First-principles data

Within SevenNet-0 (machine-learned potential), Mg2ZnCdSn4O12 (space group Pm) (remark: doubtful: the cell and its end members may not have kept one structure) is found to have an energy of mixing from MgZnSn2O6 and MgCdSn2O6 in the Pmc21 structure of 2.380 meV/atom.